Computed values

Calculations on a hexagonal wurtzite Al0.67Sc0.33N(0001) slab between the Ti-terminated (111) surfaces of two TiN electrodes shorted together (8 cation planes thick, ordered alloy with zigzag chains of the rarer cation, rock-salt TiN strained to fit the film, single domain, with 1/3 F added for each outermost cation at its top interface, polarized toward the top interface) with r2SCAN+rVV10 (remark: not checked against measurements) yield a mean cation–anion relative polar displacement along the plane normal in the bulk of 0.50 Å. With r2SCAN+rVV10, we obtain for a shorted capacitor of polar (Pca21) Hf0.5Zr0.5O2 (001) between O-ended IrO2(100) electrodes (8 cation planes thick, ordered alloy, rutile IrO2 strained to fit the film, abrupt single-domain model, polarization counted from cubic fluorite, with 1 O removed for each outermost cation at its top interface, polarized toward the top interface) (remark: not checked against measurements) a mean cation–anion relative polar displacement along the plane normal in the bulk of 0.29 Å.